{"formula": "Tl4S3", "sg": "P2_1/c", "case": "(010) face, outermost layer half a layer of Tl, subsurface S, from the bulk band edges", "xc": "HSE06", "electron affinity [eV]": 3.38}
{"formula": "FeC6H2O4N2·2H2O", "sg": "P-1", "case": "(100) surface, ending in H (out of H2O) over HO (out of H2O) and O, from the bulk band edges", "xc": "r²SCAN+rVV10", "ionization potential (IP) [eV]": 4.26}